Calculated properties

r²SCAN on r²SCAN+rVV10 geometries run on free-standing HfO2 slab (parent phase: monoclinic P21/c, orientation: (-111), cation layers: 6), bare, doped with 1 Zr for Hf per 44 Å² cell, dopants in the second cation layer (remark: the same calculation in r2SCAN+rVV10 missed its lab check) finished: segregation energy from the film's middle (negative if favorable) = -0.001 eV per Zr